Q: What does r²SCAN give for NbVCP in P-6m2, No. 187?
A: The mean net atomic charge of Nb from Bader analysis is 1.54 e, the mean net atomic charge of V from Bader analysis is 1.40 e, the mean net atomic charge of C from Bader analysis is -1.78 e and the mean net atomic charge of P from Bader analysis is -1.16 e.